Computed values

gas-phase ion-pair formation e⁻ + Ni(CO)3(py) → Ni(CO)2(py)⁻ + CO⁺ + e⁻, py: pyridine by PBE0-D3(BJ)//ωB97X-D3(BJ) (remark: not checked against measurements) => thermochemical threshold at 0 K 14.33 eV
the reaction Co(tmeda)Cl2* + AlI3* → Co(tmeda)Cl* + AlClI3* on Al/Co-terminated CoAl(110), tmeda: tetramethylethylenediamine by RPBE//rev-vdW-DF2 (remark: this method puts whole depositions too far uphill; may include the slab's own magnetism; an adsorbate has partly split) => reaction energy with each species adsorbed separately 0.04 eV
peroxide O-O bond arising from self-trapping of holes (net charge +2) in InGaZnO4 glass cooled at 270 K ps⁻¹, on atoms within a few Å of an O site at the top of the valence band, originally bonded to Ga at 1.82 Å, Zn at 1.86 Å, In at 2.24 Å, Fermi level at the conduction band minimum, against the perfect film by HSE06 (relaxed in HSE06) (remark: a learned potential made the glass; not checked against measurements, and a related check on crystals missed; one site in one model) => formation energy in charge state +2 3.82 eV
4H-silicon carbide, Pd_Si, 4H phase, h site of the Si sublattice, -1 charge state, spin moment 3 μ_B, excluding scattering by free carriers, isotropic average by r2SCAN + T-matrix and Boltzmann transport (remark: this method missed its lab check on dopants that give free carriers; the defect's scattering is probably a little low; leaves out scattering by the defect's spin or reorientation; rough, as it's largely extrapolated to long waves) => 300 K lattice thermal conductivity at a defect density of 1E21 cm-3 56.1 W/mK
β-Si3N4(0001) (NH2: 6.0 nm⁻², NH: 6.0 nm⁻²), band of the symmetric N-H stretch of weakly hydrogen-bonded NH2 bonded to Si (2 modes per cell) at the reacting site before the step N-H* + SiMe2(NMe2)2 → N-SiMe2(NMe2)* + HNMe2, slab model with a cell area of 1.5 nm² by r2SCAN+rVV10 => ⟨d⟩ of the stretching bonds 1.011 Å, longitudinal interatomic force constant (Cartesian IFC) of the bond 41.8 eV/Å², hydrogen-bonded H···N separation 2.24 Å
gas-phase electron–SiBr3I collision process yielding the SiBr2I⁺ fragment ion, a neutral Br atom and 2 free electrons by PBE0-D3(BJ)//ωB97X-D3(BJ) (remark: not checked against measurements) => thermochemical threshold at 0 K 11.16 eV
diamond cubic silicon, Mn_i, charge +1, spin 2, about C3v symmetry, nucleus: Si with 4 Si at 2.35 to 2.43 Å and 1 Mn at 2.78 Å, 2.78 Å from the atom with the most spin, mean of 3 alike by DFT-HSE06 (remark: the isotropic part lacks core polarization) => isotropic hyperfine constant a(²⁹Si) -2.67 MHz, anisotropic ²⁹Si hyperfine constant b (A∥ = a + 2b) -0.48 MHz
amorphous Al2O3 with 7.2 F per nm², C atom (bonded to H and 2 C) of intact adsorbed acetylacetone (enol), coverage 0.90 per nm² by PBEsol ΔSCF on r2SCAN+rVV10 geometries (remark: not checked against measurements; one small patch, and a learned potential made the glass; the surface is metastable, as it has a lower form) => ΔBE(C 1s) vs. C bonded to H and 2 C in Hacac(g) 0.92 eV
isolated neutral Ti–La atom pair, lowest potential curve found, separated-atom asymptote set to zero by scalar-relativistic CCSD(T) (remark: not checked against measurements) => two-body interaction energy at 1.5 Å separation 19.27 eV, two-body interaction energy at 1.6 Å separation 11.71 eV
amorphous In-Ga-Zn-O (In:Ga:Zn = 4:1:1), O atom (of a hydroxyl; neighbours In at 2.12 Å (which has 6 O), In at 2.12 Å (5 O), In at 2.38 Å (6 O); H at 0.978 Å; 0.98 Å from the defect) at interstitial H (charge +1; as a hydroxyl; nearest metals In at 2.3 Å, In at 2.6 Å, Zn at 2.6 Å, In at 2.6 Å and In at 2.8 Å) by LAK with a full core hole on r2SCAN geometries (remark: such values missed their lab check; a learned potential made the glass) => chemical shift of the O K absorption edge onset vs. the same atom with the defect absent 2.43 eV, ΔE_centroid (O K-edge XAS, relative to the same atom without the defect) 1.13 eV
gas-phase dissociative electron attachment e⁻ + LaCl3(OMe2) → LaCl2(OMe2)⁻ + Cl by PBE0-D3(BJ)//ωB97X-D3(BJ) (remark: not checked against measurements) => thermochemical threshold at 0 K 4.93 eV
ZrO2/SiO2 on Si(001), Zr atom (bonded to 7 O at 2.03 to 2.42 Å; 5.1 Å into the amorphous ZrO2 from the SiO2/ZrO2 interface nearest the channel's lower face) in a stack by HSE06 ΔSCF (remark: atoms' shifts narrowly missed their lab check; one small model of the interface; a final state kept from drawing electrons into an empty level) => Zr 3d binding energy shift relative to the average inside the amorphous ZrO2 0.00 eV
anatase-phase TiO2 with 1 Be substituted for Ti and 2 H inserted interstitially in a cell of 8 formula units, minimum-energy configuration among those examined, symmetry P1, at zero applied stress, ideal anatase axes ordered a ≤ b by DFT-PBEsol (remark: not checked against measurements; includes local shifts around the defects) => average Ti polar off-centering along a 0.053 Å, average polar displacement of Ti along b 0.004 Å, mean polar displacement Δ_Ti along c 0.055 Å, ionic dipole moment per unit volume from formal charges 13.5 μC cm⁻²
2×1-reconstructed Si0.5Ge0.5(100) surface, one H per dimer atom, etch step (*Ge)Ge(OH)3 + H2O(g) + H2O(g) → *GeH + Ge(OH)4(g) + H2O(g) (H2O breaking the last Ge-Ge back bond, with a second H2O as the proton's relay; once the site has reacted with 2 H2O), in-plane supercell area: 1.22 nm2 by r2SCAN+rVV10 (remark: one random arrangement of the alloy) => Ge-O separation at the saddle point (bond formed in the reaction) 1.91 Å, O-H separation at the saddle point (bond formed in the reaction) 1.40 Å, Ge-H separation at the saddle point (bond formed in the reaction) 4.14 Å, O-H distance at the transition state, a bond that the reaction breaks, shorter of two 0.97 Å, O-H distance at the transition state, a bond that the reaction breaks, longer of two 1.06 Å, r‡(Ge-Ge), bond cleaved in the reaction 3.24 Å
peroxide O-O bond arising from self-trapping of holes (net charge +2) in amorphous In-Ga-Zn-O with [In]:[Ga]:[Zn] = 5:1:3, within a few Å of an O site at the valence band maximum, originally coordinated to three Zn (1.90, 1.94, 1.95 Å) and one In (2.64 Å) by DFT-r2SCAN (remark: a learned potential made the glass; not checked against measurements, and a related check on crystals missed; one site in one model) => charge-state transition level (2+/0) under the CBM 0.96 eV, charge-state transition level (2+/0) referenced to the VBM 0.12 eV
C2H4 adsorbed on the clean Rh(111) surface, associative (non-dissociative) adsorption at 1.01 nm⁻² by vdW-DF2 => shortest bond length between an C atom of the adsorbate and an Rh atom of the surface 2.26 Å
gas-phase protolysis Ni(CH2CHCH2)Cp + HCOOH → Ni(CH2CHCH2)(HCOO) + CpH by ωB97X-D3(BJ) => length of the reacting Ni–C bond in the first reactant 2.08 Å, Mayer bond order in reactant 1 of the Ni–C bond involved in the reaction 1.74, Hirshfeld charge of Ni in the first reactant 0.10 e, second reactant's reacting H–O bond length 0.97 Å, Mayer bond order in reactant 2 of the H–O bond involved in the reaction 0.95
LuPdSn (space group #189), crystal structure from r2SCAN by LAK => ballistic-limit conductance per cross-sectional area, current crossing the (0001) plane 0.517 ×10¹⁵ S/m², ballistic-limit conductance per cross-sectional area, current crossing the (10-10) plane 0.204 ×10¹⁵ S/m², ballistic-limit conductance per cross-sectional area, current crossing the (11-20) plane 0.197 ×10¹⁵ S/m², ballistic-limit conductance per cross-sectional area, current crossing the (10-11) plane 0.474 ×10¹⁵ S/m²
amorphous Si28B24N54C8H10 cell representing SiBCN with 8 at.% H, reaction B-N + HF → B-F + H-N of one molecule with one B-N bond, at a representative 1.46 Å B–N bond, with the attacked B coordinated by 3 N, and the leaving N by 1 B and 2 Si at 81° and 83° to that bond by rev-vdW-DF2 on r2SCAN+rVV10 geometries (remark: barely checked against measurements; the glass is a bond-switching model; this glass's gap and easiest reactions may be those of defects; probably about 0.2 eV too low, to judge by coupled cluster on molecules; the highest of 2 saddles; next to no barrier is left with zero-point energy; a higher saddle may lie on the way) => activation energy relative to the molecule's lowest-energy state next to the bond 0.02 eV
interstitial molecular O2 in amorphous In-Ga-Zn-O with In:Ga:Zn of 3:1:2, charge -1, as a superoxide ion, with O bonded to Zn at 2.15 Å, Zn at 2.22 Å, Zn at 2.37 Å, and O bonded to In at 2.26 Å by DFT-r2SCAN (remark: a learned potential made the glass) => internuclear separation of the bonded O–O pair 1.339 Å, highest harmonic vibrational frequency of the defect atoms (host fixed) 1094 cm⁻¹, mean Bader charge on those oxygen atoms -0.43 e
the reaction AlH2Cl* → AlHCl* + H* on Al-terminated θ-CuAl2(001) by harmonic transition-state theory on rev-vdW-DF2 (remark: this method missed its lab check on barriers) => log10 of the rate constant of the forward reaction in s⁻¹ at 200 °C 9.2, log10 of the rate constant of the forward reaction in s⁻¹ at 300 °C 9.9, log10 of the rate constant of the forward reaction in s⁻¹ at 400 °C 10.4, log10(k_rev/s⁻¹) at 300 °C, per site at unit coverages 10.8, common logarithm of the reaction probability per molecule striking the surface from the gas at 300 °C 0.0
defect complex of an oxygen vacancy and an added selenium atom near the a-SiO2/a-InGaZnO4 heterointerface (model 2), 0.5 Å from interface 1 on the amorphous InGaZnO4 side by HISS (remark: one site in one model; includes a wider rearrangement of the stack; not checked against measurements) => E_b(Se) at constant q = +1 (vs. free Se atom, E_b > 0 means bound) 2.97 eV, E_b(Se) at constant q = 0 (vs. free Se atom, E_b > 0 means bound) 4.44 eV, energy released on binding a free Se atom, with the Fermi level at the conduction-band minimum of amorphous InGaZnO4 4.44 eV
alpha-beryllium oxide, Na_i by DFT-r2SCAN (remark: this charge state isn't settled) => Q_Bader(Na), q = -1 0.83 e
dissociative electron capture by gaseous BH2I to give BHI + H⁻ by PBE0-D3(BJ)//ωB97X-D3(BJ) (remark: not checked against measurements) => thermochemical threshold at 0 K 3.66 eV
CH2CHCH2 overlayer on NiSi(111) with both Ni and Si exposed, periodic surface cell of 1.16 square nanometres by rev-vdW-DF2 (remark: the surface itself rearranges; lies above a mixture of thinner and denser layers in rev-vdW-DF2) => surface work function at 4.3 adsorbates/nm² 4.04 eV, adsorbate Bader charge, averaged over the adlayer, at 4.3 adsorbates/nm² -1.24 e
carbon (C) (space group #227), Nb_C, charge +1, atom: C with 4 C at 1.51 to 1.59 Å and 1 Nb at 2.20 Å, 2.2 Å from the defect by HSE06 ΔSCF on r2SCAN geometries (remark: such values missed their lab check) => C 1s binding energy shift with respect to the pristine bulk 1.54 eV
gaseous Si(CF3)4, name: tetrakis(trifluoromethyl)silane by ωB97M-V//ωB97X-D3(BJ) => Si 3p weight in the excess-electron MO of the relaxed anion 39 %, Si 3s weight in the excess-electron MO of the relaxed anion 15 %, C 2s weight in the excess-electron MO of the relaxed anion 13 %, C 2p weight in the excess-electron MO of the relaxed anion 13 %, F 2p weight in the excess-electron MO of the relaxed anion 10 %, excess-electron MO fraction outside the free atoms' occupied AO shells (optimized anion) 9 %
amorphous Ga-Zn oxide (Ga:Zn = 1:2), O atom (neighbours Ga at 1.87 Å (which has 4 O), Zn at 1.98 Å (4 O), Zn at 2.03 Å (4 O), Zn at 2.15 Å (4 O); 2.49 Å from the defect) at interstitial H (charge 0; as H on metal; nearest metals Zn at 1.7 Å, Zn at 1.9 Å, Zn at 2.9 Å, Zn at 3.0 Å and Ga at 3.1 Å) by HSE06 on r2SCAN geometries (remark: a learned potential made the glass; this form is never the stable one in HSE06) => s contribution to the local spin moment in the PAW sphere 0.005 electrons, spin-up minus spin-down p occupancy of the atom's PAW sphere 0.094 electrons
polar o-HfO2 co-doped with cation-site V (3.12%) and anion-site N (1.56%), no applied stress, one SQS realization with cell contents Hf31VO63N by DFT-PBEsol (remark: not checked against measurements) => average high-frequency dielectric constant ε_∞ 5.27
reaction Cu(hfac)2* + O* → Cu(CF3C(O)CC(CF3)O)(hfac)* + OH* on Cu(111), hfac: hexafluoroacetylacetonate by r2SCAN+rVV10//rev-vdW-DF2 (remark: this method puts whole depositions too far uphill) => reaction energy with each species adsorbed separately -0.43 eV
amorphous SiOₓ with x = 1.5 (modelled as Si44O66), one H2 molecule, at one cell's bottleneck, in a ring of 8 Si and 6 O atoms, centred 2.05 Å from the nearest atom of the undisturbed glass, closest contact H to O 2.05 Å by r2SCAN+rVV10 (remark: the glass is a bond-switching model) => jump distance 6.5 Å, largest shift in position of a glass atom from before to after the hop 0.0 Å, single-hop migration barrier from the shallower site (coarser settings) 0.60 eV, hopping barrier for that one jump from its deeper minimum, using coarser settings 0.62 eV
gaseous MnMe(CO)2, name: dicarbonyl(methyl)manganese by r2SCAN-D4//ωB97X-D3(BJ) (remark: the triplet is spin-contaminated, so the true gap may differ much) => quintet-to-triplet electronic energy change 0.09 eV